Calculated properties

DFT (LDA) gives RuY<sub>2</sub>P in Amm2 a theoretical band gap of 0.00 eV.

MS1 predicts that Sn<sub>2</sub>PtSrSi in I4mm has an average DOS within approximately ±0.2 eV of the Fermi level of 0.267 states/eV per atom.

hybrid DFT (HSE06) predicts that Mo<sub>2</sub>CrTa<sub>3</sub> in P4/mmm has an average DOS within approximately ±0.2 eV of the Fermi level of 0.704 states/eV per atom.

r2SCAN+D3(BJ) gives Nb<sub>2</sub>TaS<sub>6</sub> in Cm a mass density of 5.305 g cm⁻³, a mean nearest-neighbor separation of 2.464 Å, a lattice parameter along the a axis of 5.764 Å, a lattice parameter b of 9.984 Å, a c of 6.380 Å and a lattice parameter β (conventional cell) of 107.6 °.

SCAN+rVV10 gives Na<sub>4</sub>Cs<sub>4</sub>PoTe<sub>3</sub> in I4mm (remark: doubtful: it includes the strain energy of another functional's geometry) a mixing enthalpy with respect to P4/nmm CsNaPo and P4/nmm CsNaTe of 0.781 meV per atom.

DFT (r2SCAN) gives ScB<sub>2</sub>C<sub>2</sub> in I4/mcm an average DOS within approximately ±0.2 eV of the Fermi level of 0.206 states/eV per atom.

DFT (LDA) gives PtRuW<sub>2</sub> in P4/mmm a Debye temperature from elastic constants of 429.8 K.

PET-OMat-S (machine-learned potential) predicts that Sn<sub>3</sub>Mo<sub>2</sub>Sb in Fmm2 (remark: without LO-TO splitting) has a highest-frequency Γ mode without LO–TO splitting of 226 cm^-1.

DD-RSH-CAM predicts that 3R-molybdenum diselenide (+1.2% (0001) biaxial strain) has a theoretical minimum direct band gap of 1.731 eV. As measured, unstrained MoSe2 (P63/mmc) has a smallest direct gap of 1.42 eV (bulk).

hybrid DFT (HSE06) gives Mg2Sc6NO in Fm-3m (remark: doubtful: the average over energy may be far from the value at the Fermi level itself, and can even change the other way) an average DOS within approximately ±0.2 eV of the Fermi level of 0.297 states/eV per atom.

DFT (PBEsol) gives Ca2CrMoO8 in I-4m2 a total (electronic + ionic) dielectric constant of 8.8.

DFT (PBEsol) predicts that beta-gallium(III) oxide in C2/m (+3% (010) biaxial strain) has a softest optical mode frequency at q = 0 (negative if unstable) of 103.3 cm^-1, an orientation-averaged phonon thermal conductivity at room temperature of 13.09 W/m-K and an orientation-averaged phonon thermal conductivity at room temperature for isotopically pure material of 13.20 W/m-K. Experimentally, unstrained Ga2O3 (β, C2/m) has a thermal conductivity of 21 W/(m K).

DFT (r2SCAN) predicts that RbH2I in Pmmn has a conduction-band effective mass of 0.47 m_e.

LDA+U gives BeMg<sub>3</sub>Se<sub>2</sub>Te<sub>2</sub> in R3m a theoretical band gap of 1.56 eV.

vdW-DF-cx predicts that Ca2AuCu in Fm-3m has an average DOS within approximately ±0.2 eV of the Fermi level of 0.708 states/eV per atom, an average Fermi velocity of 6.159 10⁵ m/s, a G<sub>Hill</sub> of 27.61 GPa, a VRH Young's modulus of 71.30 GPa, a second-order elastic constant C<sub>11</sub> of 80.41 GPa and a second-order elastic constant C<sub>12</sub> of 45.26 GPa.

HISS gives Al<sub>3</sub>GaN<sub>3</sub>P in Cm (+3% (010) biaxial strain) an E(ε) − E(0) of 23.36 meV per atom and an average in-plane stress (tensile positive) of 9.558 GPa.

hybrid DFT (HSE06) gives Al<sub>2</sub>In<sub>3</sub>As<sub>4</sub>Sb in R3m (remark: without LO-TO splitting) a highest-frequency Γ mode without LO–TO splitting of 365 cm^-1.

SCAN gives RhY<sub>3</sub>Mg<sub>3</sub>Si<sub>2</sub> in P-62m an average DOS within approximately ±0.2 eV of the Fermi level of 0.470 states/eV per atom.

DFT (r2SCAN) predicts that PbBaSO<sub>6</sub> in P312 has a mass density of 5.945 g cm⁻³, a mean nearest-neighbor separation of 1.854 Å, a lattice parameter along the a axis of 5.218 Å, a c of 5.599 Å and an avg. NN distance at the Ba site (6 neighbors) of 2.684 Å.

DFT (PBEsol) gives HgBe<sub>3</sub>Te<sub>4</sub> in P-43m a softest optical mode frequency at q = 0 (negative if unstable) of 50.38 cm^-1 and an extraordinary minus ordinary refractive index of 0.000.

DFT (r2SCAN) predicts that GaBa<sub>2</sub> in I4/mmm (remark: without LO-TO splitting) has a highest-frequency Γ mode without LO–TO splitting of 106 cm^-1.

PET-OMAD-S (machine-learned potential) gives WTa<sub>3</sub>CN<sub>3</sub> in Pm a ΔH<sub>f</sub> of -1.01 eV per atom.

PET-OMAD-S (machine-learned potential) predicts that Pb<sub>2</sub>GeSi<sub>7</sub> in R3m has a G<sub>Hill</sub> of 29.71 GPa, a VRH Young's modulus of 77.29 GPa, a second-order elastic constant C<sub>11</sub> of 109.0 GPa, a second-order elastic constant C<sub>12</sub> of 42.93 GPa, a second-order elastic constant C<sub>13</sub> of 38.82 GPa and a second-order elastic constant C<sub>33</sub> of 122.8 GPa.

WC predicts that AgCo<sub>2</sub>La in P4/mmm (remark: doubtful: it includes the strain energy of another functional's geometry) has a ΔH<sub>f</sub> of 0.35 eV per atom.

DFT (PBEsol) predicts that BN in F-43m (-1.2% uniaxial strain along [001]) has an E(ε) − E(0) of 2.152 meV per atom and a uniaxial stress (tension positive) of -8.690 GPa.

Stillinger-Weber (force field) gives Hg<sub>7</sub>S<sub>4</sub>Se<sub>3</sub> in R3m a G<sub>Hill</sub> of 21.67 GPa, a VRH Young's modulus of 58.10 GPa, a second-order elastic constant C<sub>11</sub> of 91.56 GPa, a second-order elastic constant C<sub>12</sub> of 47.81 GPa, a second-order elastic constant C<sub>13</sub> of 43.04 GPa and a second-order elastic constant C<sub>33</sub> of 95.37 GPa.

DFT (r2SCAN) gives Nb2AlC in R-3m a lattice parameter along the a axis of 3.116 Å, a c of 21.15 Å, a mass density of 6.299 g cm⁻³, a mean nearest-neighbor separation of 2.361 Å, a shortest Nb–neighbor distance in the first coordination shell of 2.174 Å and a maximum distance from Nb to its first-shell neighbors of 2.174 Å. When Nb2AlC (P63/mmc) is measured, the density is 6.5 g/cm³.

PET-OMat-S (machine-learned potential) gives Sn<sub>7</sub>Ge<sub>3</sub>PbSi in P3m1 (external pressure of 4.5 GPa) a V/N of 29.6 Å^3/atom.

DFT (r2SCAN) gives Pd<sub>3</sub>NiCo<sub>4</sub>Si<sub>4</sub> in I-42m (remark: doubtful) a V/N of 13.3 Å^3/atom.

hybrid DFT (HSE06) gives Al<sub>2</sub>GaP<sub>3</sub> in P3m1 (uniaxially strained by -2.4% along [0001]) a theoretical minimum direct band gap of 2.741 eV.

AM05 predicts that ZnCdSi<sub>2</sub>P<sub>4</sub> in I-4 has a conduction-band effective mass of 0.46 m_e.

r2SCAN+rVV10 predicts that NiC2N2SeS in Cm has a maximum atom-resolved spin moment of 1.465 μ_B.